Computed values

When cesium scandium nitride (CsSc16N16) (P-42m) is calculated with DFT-r2SCAN, the calculated density is 4.03 g/cm^3, the energy above the lowest-energy combination of other phases is 91 meV/atom, the E_coh is 6.32 eV per atom and the DOS at E_F is 0.08 per eV per atom.

We ran DFT-r2SCAN on cobalt nickel germanide (Co3NiGe4) (Pm) and found that its K_0 is 153 GPa.